Sn2Si5Ge (space group P3m1), +1% uniaxial strain along [11-20]
functional: r2SCAN
mean density of states in a window of roughly ±0.2 eV centred on EF: 0.039 states/eV per atom
E(ε) − E(0): 0.889 meV atom⁻¹
uniaxial normal stress (compression negative): 1.223 GPa

ScVSi₂ (space group Pmc2₁, no. 26), under uniaxial strain of +4.5% in the [001] direction, other dimensions fixed
functional: PBE
mean density of states in a window of roughly ±0.2 eV centred on EF: 0.468 states/eV per atom
E(ε) − E(0): 16.20 meV atom⁻¹
uniaxial normal stress (compression negative): 7.359 GPa

AgGaSSe (space group P3m1), on the lattice of InGaSSe
functional: RPBE
mean density of states in a window of roughly ±0.2 eV centred on EF: 0.401 states/eV per atom

orthorhombic ruthenium diboride, +2.4% equibiaxial strain in (001)
functional: r²SCAN+rVV10
mean density of states in a window of roughly ±0.2 eV centred on EF: 0.193 states/eV per atom
E(ε) − E(0): 19.21 meV atom⁻¹
average in-plane stress (σxx + σyy)/2 (tensile > 0): 13.89 GPa

Ca₃In (space group Fm-3m, no. 225), +0.75% equibiaxial strain in (111)
functional: PBE
mean density of states in a window of roughly ±0.2 eV centred on EF: 0.659 states/eV per atom
average Fermi velocity: 4.487 10⁵ m/s
E(ε) − E(0): 0.815 meV atom⁻¹
average in-plane stress (σxx + σyy)/2 (tensile > 0): 0.499 GPa

Li₂AgPb (space group F-43m, no. 216)
functional: RPBE+SOC
mean density of states in a window of roughly ±0.2 eV centred on EF: 0.295 states/eV per atom
average Fermi velocity: 8.405 10⁵ m/s

CuGaSe2 (space group P63/mmc)
functional: LDA
remark: doubtful
mean density of states in a window of roughly ±0.2 eV centred on EF: 0.066 states/eV per atom

ordered Hf₀.₂₅Zr₀.₇₅N (space group Cmmm, no. 65), +1.6% equibiaxial strain in (010)
functional: PBE
mean density of states in a window of roughly ±0.2 eV centred on EF: 0.350 states/eV per atom
E(ε) − E(0): 10.88 meV atom⁻¹
average in-plane stress (σxx + σyy)/2 (tensile > 0): 8.802 GPa

TaMoSe3Te (space group P3m1)
functional: r²SCAN+rVV10
mean density of states in a window of roughly ±0.2 eV centred on EF: 0.444 states/eV per atom

HfSnSe₄ (space group Cmmm, no. 65)
functional: PBE
mean density of states in a window of roughly ±0.2 eV centred on EF: 0.205 states/eV per atom

RuNi₂Si₆ (space group I4/mmm, no. 139)
functional: PBE
mean density of states in a window of roughly ±0.2 eV centred on EF: 0.305 states/eV per atom

PtNi₃GeSi₃ (space group Pm, no. 6), +2.4% equibiaxial strain in (010)
functional: PBEsol
mean density of states in a window of roughly ±0.2 eV centred on EF: 0.348 states/eV per atom
E(ε) − E(0): 7.373 meV atom⁻¹
average in-plane stress (σxx + σyy)/2 (tensile > 0): 3.392 GPa

α-titanium, strained +5.4% in shear between [0001] and [1-100]
functional: PBEsol
mean density of states in a window of roughly ±0.2 eV centred on EF: 1.093 states/eV per atom
average Fermi velocity: 2.645 10⁵ m/s
E(ε) − E(0): 7.097 meV atom⁻¹
τ_shear: 2.272 GPa

GeV₃C₃Sn (space group Pmm2, no. 25)
functional: r2SCAN
mean density of states in a window of roughly ±0.2 eV centred on EF: 0.479 states/eV per atom

Ge₂Ga₂Te₅ (space group Cm, no. 8)
functional: PBE
mean density of states in a window of roughly ±0.2 eV centred on EF: 0.311 states/eV per atom

Mo₃C₂ (space group P6₃/mmc, no. 194)
functional: r2SCAN
mean density of states in a window of roughly ±0.2 eV centred on EF: 0.575 states/eV per atom